| Formula | Case | Theory | Remark | Energy change on moving the solute from a substitutional site in bulk CoSi2 to the segregation site [eV] |
|---|---|---|---|---|
| substitutional C on the Si site at the Σ3 (112)[1-10] symmetric tilt grain boundary in CoSi2 (fluorite structure) | substitutional at a Si site 0.7 Å from the GB plane, one solute per 1.04 nm² | DFT-r2SCAN | not checked against measurements | -0.17 |